First-principles data

* tetragonal Co2Fe3 (space group I4/mmm, tetragonal): r2SCAN meta-GGA net magnetization 2.4 Bohr magnetons per atom
* monoclinic Ga3La2N6Y (space group C2, monoclinic): LAK (remark: doubtful: it includes the strain energy of another functional's geometry) enthalpy of mixing ΔH_mix from the P3121 end members LaGaN2 and YGaN2 3.935 meV per atom
* rhombohedral ordered In0.8Ga0.2Te0.6Se0.4 (space group R3m, rhombohedral), (010) facet, 4.2 Å film: r2SCAN meta-GGA (remark: doubtful: it includes the strain energy of another functional's geometry) surface energy 0.1 J/m^2
* monoclinic Al8CoPt2Rh3 (space group Cm, monoclinic): DFT-LDA (remark: doubtful: it includes the strain energy of another functional's geometry) enthalpy of formation -0.9 eV per atom